Crystal; Space group; System; measured; Functional; Remark; Result
KBaBiUO7; Imma; (100) surface; -; r²SCAN; may be polar; surface energy per unit area 0.88 J/m2
CaPtSi; P213; (520) surface; -; r²SCAN; -; E_vac − EF 3.85 eV
Al3Zr5C7; P3m1; -; -; r²SCAN; -; net magnetization 0.00 μB per atom
BS; C2/m; -; -; optB86b-vdW; -; V/N 14.1 Å^3/atom
CaZnTaN3; Cc; -; -; HSE; -; theoretical Eg 3.94 eV
AlGeSe; R-3m; -; -; r²SCAN+rVV10; -; "crystallographic density Dx 4.08 g/cm³; formation energy with respect to competing phases 12 meV per atom; cohesive energy (E_coh) 4.08 eV/atom"
CaGe2As2; R-3m; -; -; HSE; -; theoretical Eg 0.00 eV
InDyI3Br; P21/c; -; -; r²SCAN+rVV10; -; "shear modulus 6.7 GPa; elastic modulus 17.1 GPa"
PtSeS; R3m; (01-18) slab; -; r²SCAN+D4; may be polar; surface energy per unit area 0.75 J/m2
W2Nb3Ba3O15; P4/m; -; -; r²SCAN, for the best-conducting or the mean polarisation; -; Epl of the lowest plasmon mode (best-conducting or average polarization) 1.86 eV
AlSb; Cm; -; "AlSb (F-43m): Young's modulus 83 GPa (polycrystal, 298 K); AlSb (zincblende, F-43m): shear modulus 31.1 GPa (isotropic polycrystal average)"; r²SCAN+rVV10; -; "shear modulus 28 GPa; elastic modulus 70 GPa"
ZnAlSbTe; R3m; compare: mixture; -; LDA against the same mixture relaxed again; -; LDA energy relative to the mixture of competing phases 8 meV per atom
Ir2B3; P63/mmc; (20-21) slab; -; r²SCAN; -; surface energy per unit area 1.88 J/m2
NiAs-type TiSe; P63/mmc; (10-10) slab; -; r²SCAN+D4; -; surface energy per unit area 1.00 J/m2
Ge2Si; P42/ncm; -; -; HSE; -; theoretical Eg 1.27 eV
SbTe4; P21/m; (102) surface; -; r²SCAN+rVV10; -; surface energy per unit area 0.27 J/m2
NiTa2O6; Pbcn; -; -; HSE06, on the structure from r²SCAN+U, of the electrons alone, at long wavelengths; -; "refractive index 2.200; birefringence Δn 0.039"
GaInTlI3; P21/m; -; -; r²SCAN+rVV10; -; E_form -0.52 eV/atom
TiCuO3; P1; temperature: 300; -; r²SCAN+U; without scattering by spins; "r2SCAN+U Boltzmann-transport lattice thermal conductivity κl along the highest-κ direction at 300 K 4.56 W m-1 K-1; directionally averaged isotopically pure lattice thermal conductivity κ_lat at 300 K from the Boltzmann transport equation with r²SCAN+U 3.97 W m-1 K-1; lattice thermal conductivity along the a axis at 300 K from the Boltzmann transport equation with r2SCAN+U 4.44 W m-1 K-1; b-axis lattice thermal conductivity κl at T = 300 K from Boltzmann transport theory at the r²SCAN+U level 3.98 W m-1 K-1; κph ∥ c (300 K, BTE, r2SCAN with Hubbard U) 4.19 W m-1 K-1"
Ga2CaN2; R-3m; temperature: 300; -; GGA-PBEsol; -; c-axis lattice thermal conductivity at 300 K (BTE, PBEsol) 19.14 W m-1 K-1
GaMg2SbTe2; P3m1; -; -; r²SCAN+rVV10; -; "crystallographic density Dx 4.32 g/cm³; formation energy with respect to competing phases 62 meV per atom; cohesive energy (E_coh) 3.10 eV/atom"
TiPtO4; I41md; -; -; r²SCAN; -; E_form -1.96 eV/atom
PtOsZr2Sb2; P21/m; (10-1) slab; -; r²SCAN; -; E_vac − EF 3.82 eV
Ba2La2Ga9Al3Th2N18; P1; -; -; GGA-PBEsol; -; K0 143 GPa
L12 Pt3Zr; Pm-3m; -; -; r²SCAN+rVV10; -; net magnetization 0.00 μB per atom
Nd4Ti3O12; R-3; -; -; HSE; 4f levels left out; theoretical direct band gap 4.57 eV
Ni2CaO4; P21/m; -; -; r²SCAN; -; "largest atomic magnetic moment 1.60 Bohr magnetons; saturation magnetization 0.00 T; energetic preference for ferromagnetism over the lowest-lying alternative ordering -5 meV per magnetic atom"
TaCsI6; C2/c; (133) slab; -; r²SCAN+rVV10; -; surface energy per unit area 0.17 J/m2
Al8Ba4O15; P6322; -; -; r²SCAN; -; theoretical Eg 2.90 eV
ScNbTe3; P3m1; -; -; r²SCAN+rVV10; -; net magnetization 0.00 μB per atom
Sc3LaTe6; C2/m; (001) slab; -; r²SCAN; -; surface energy per unit area 0.51 J/m2
BiCsO3; P63/mmc; -; -; r²SCAN+rVV10; -; E_form -1.19 eV/atom